First-principles data

adsorbate-free β-Si₃N₄(0001), Mo atom (bonded to 6 C, and to Si of the surface) of intact adsorbed Mo(CO)6, adsorption density 0.67 nm⁻²
functional: r2SCAN+rVV10
remark: the surface is metastable, as it has a lower form; at best metastable, as a reacted form is lower
minimum bond distance r_min(Mo–C): 1.98 Å
longest Mo–C bond length: 2.22 Å
bond length between adsorbate Mo and surface Si: 2.56 Å
height z (z = 0 at the top heavy atom of the adsorbate-free surface): 2.1 Å